formula & space group & system & method & remark & result \\
\hline
Au₂P₃ & C2/m & conduction-band electrons & r2SCAN + spin-orbit coupling & The undoped crystal's own electrons and holes change the coefficient by 10 μV/K or more up to 10¹⁹ per cm³ at 300 K, up to 10²⁰ at 600 K and up to 10²⁰ at 900 K, and the second set's often at heavier doping and lower temperature too. Those values, of which some even have their sign reversed, hang on the overlap, and on giving electrons and holes the same relaxation time. r2SCAN can close a real gap. HSE06 gives these bands no gap & Seebeck coefficient at 600 K (doping 1e+18 per cm³) 12 μV/K; Seebeck coefficient at 600 K (doping 1e+19 per cm³) 7 μV/K; Seebeck coefficient at 600 K (doping 1e+20 per cm³) -37 μV/K; Seebeck coefficient at 600 K (doping 1e+21 per cm³) -52 μV/K \\
zircon VErO₄ & - & p-type conduction & hybrid DFT (HSE06) & - & Seebeck coefficient at 600 K (doping 1e+18 per cm³) 814 μV/K; Seebeck coefficient at 600 K (doping 1e+19 per cm³) 615 μV/K; Seebeck coefficient at 600 K (doping 1e+20 per cm³) 418 μV/K; Seebeck coefficient at 600 K (doping 1e+21 per cm³) 231 μV/K \\
NbIrSn & F-43m & electrons & HSE06 + spin-orbit coupling & - & Seebeck coefficient at 600 K (doping 1e+18 per cm³) -532 μV/K; Seebeck coefficient at 600 K (doping 1e+19 per cm³) -336 μV/K; Seebeck coefficient at 600 K (doping 1e+20 per cm³) -157 μV/K; Seebeck coefficient at 600 K (doping 1e+21 per cm³) -59 μV/K \\
ZrOF₂ & Pca2₁ & p-type conduction & HSE06 + spin-orbit coupling & - & Seebeck coefficient at 600 K (doping 1e+18 per cm³) 739 μV/K; Seebeck coefficient at 600 K (doping 1e+19 per cm³) 541 μV/K; Seebeck coefficient at 600 K (doping 1e+20 per cm³) 344 μV/K; Seebeck coefficient at 600 K (doping 1e+21 per cm³) 161 μV/K \\
triclinic Ca₅As₃O₁₂F apatite & - & conduction-band electrons & HSE06 + spin-orbit coupling & - & Seebeck coefficient at 600 K (doping 1e+18 per cm³) -488 μV/K; Seebeck coefficient at 600 K (doping 1e+19 per cm³) -292 μV/K; Seebeck coefficient at 600 K (doping 1e+20 per cm³) -120 μV/K \\
SnHgCu₂Te₂S₂ & Fmm2 & conduction-band electrons & r2SCAN + spin-orbit coupling & The undoped crystal's own electrons and holes change the coefficient by 10 μV/K or more up to 10¹⁹ per cm³ at 300 K, up to 10²⁰ at 600 K and up to 10²⁰ at 900 K, and the second set's often at heavier doping and lower temperature too. Those values, of which some even have their sign reversed, hang on the overlap, and on giving electrons and holes the same relaxation time. r2SCAN can close a real gap. HSE06 gives these bands a gap of 0.23 eV & Seebeck coefficient at 600 K (doping 1e+18 per cm³) -5 μV/K; Seebeck coefficient at 600 K (doping 1e+19 per cm³) -11 μV/K; Seebeck coefficient at 600 K (doping 1e+20 per cm³) -61 μV/K \\
AlRhF6 & R-3 & electrons & r2SCAN + spin-orbit coupling & The electrons are so heavy that they may hop rather than move in bands, which the calculation assumes & Seebeck coefficient at 600 K (doping 1e+18 per cm³) -850 μV/K; Seebeck coefficient at 600 K (doping 1e+19 per cm³) -651 μV/K; Seebeck coefficient at 600 K (doping 1e+20 per cm³) -453 μV/K; Seebeck coefficient at 600 K (doping 1e+21 per cm³) -254 μV/K \\
Al₄CoLa & Pmma & p-type conduction & HSE06 + spin-orbit coupling & - & Seebeck coefficient at 600 K (doping 1e+18 per cm³) -14 μV/K; Seebeck coefficient at 600 K (doping 1e+19 per cm³) -14 μV/K; Seebeck coefficient at 600 K (doping 1e+20 per cm³) -9 μV/K; Seebeck coefficient at 600 K (doping 1e+21 per cm³) 29 μV/K \\
RhBiO₃ & Pnma & conduction-band electrons & HSE06 + spin-orbit coupling & - & Seebeck coefficient at 600 K (doping 1e+18 per cm³) -698 μV/K; Seebeck coefficient at 600 K (doping 1e+19 per cm³) -500 μV/K; Seebeck coefficient at 600 K (doping 1e+20 per cm³) -305 μV/K; Seebeck coefficient at 600 K (doping 1e+21 per cm³) -139 μV/K \\
Ag₂SrO₂ & I4₁/amd & p-type conduction & HSE06 + spin-orbit coupling & - & Seebeck coefficient at 600 K (doping 1e+18 per cm³) 712 μV/K; Seebeck coefficient at 600 K (doping 1e+19 per cm³) 514 μV/K; Seebeck coefficient at 600 K (doping 1e+20 per cm³) 319 μV/K; Seebeck coefficient at 600 K (doping 1e+21 per cm³) 145 μV/K \\
Na₂S₅ & Pnma & p-type conduction & r2SCAN + spin-orbit coupling & - & Seebeck coefficient at 600 K (doping 1e+18 per cm³) 721 μV/K; Seebeck coefficient at 600 K (doping 1e+19 per cm³) 523 μV/K; Seebeck coefficient at 600 K (doping 1e+20 per cm³) 326 μV/K; Seebeck coefficient at 600 K (doping 1e+21 per cm³) 138 μV/K \\
wurtzite BN & - & conduction-band electrons & HSE06 + spin-orbit coupling & - & Seebeck coefficient at 600 K (doping 1e+18 per cm³) -527 μV/K; Seebeck coefficient at 600 K (doping 1e+19 per cm³) -330 μV/K; Seebeck coefficient at 600 K (doping 1e+20 per cm³) -149 μV/K \\
C₃H₉Li₂NO₇S & P-1 & p-type conduction & r2SCAN + spin-orbit coupling & The holes are so heavy that they may hop rather than move in bands, which the calculation assumes & Seebeck coefficient at 600 K (doping 1e+18 per cm³) 834 μV/K; Seebeck coefficient at 600 K (doping 1e+19 per cm³) 636 μV/K; Seebeck coefficient at 600 K (doping 1e+20 per cm³) 438 μV/K; Seebeck coefficient at 600 K (doping 1e+21 per cm³) 240 μV/K \\
SnNS & P21/c & holes & HSE06 + spin-orbit coupling & - & Seebeck coefficient at 600 K (doping 1e+18 per cm³) 611 μV/K; Seebeck coefficient at 600 K (doping 1e+19 per cm³) 413 μV/K; Seebeck coefficient at 600 K (doping 1e+20 per cm³) 218 μV/K; Seebeck coefficient at 600 K (doping 1e+21 per cm³) 61 μV/K \\
DySb & Fm-3m & holes & r2SCAN + spin-orbit coupling & The undoped crystal's own electrons and holes change the coefficient by 10 μV/K or more up to 10²¹ per cm³ at 300 K, up to 10²¹ at 600 K and up to 10²¹ at 900 K, and the second set's often at heavier doping and lower temperature too. Those values, of which some even have their sign reversed, hang on the overlap, and on giving electrons and holes the same relaxation time. r2SCAN can close a real gap. In the DFT code and without spin-orbit coupling, HSE06 gives these bands no gap & Seebeck coefficient at 600 K (doping 1e+18 per cm³) -13 μV/K; Seebeck coefficient at 600 K (doping 1e+19 per cm³) -13 μV/K; Seebeck coefficient at 600 K (doping 1e+20 per cm³) -12 μV/K; Seebeck coefficient at 600 K (doping 1e+21 per cm³) 6 μV/K \\
N₂H₉InP₂O₈ & Fdd2 & conduction-band electrons & HSE06 + spin-orbit coupling & - & Seebeck coefficient at 600 K (doping 1e+18 per cm³) -483 μV/K; Seebeck coefficient at 600 K (doping 1e+19 per cm³) -288 μV/K; Seebeck coefficient at 600 K (doping 1e+20 per cm³) -117 μV/K \\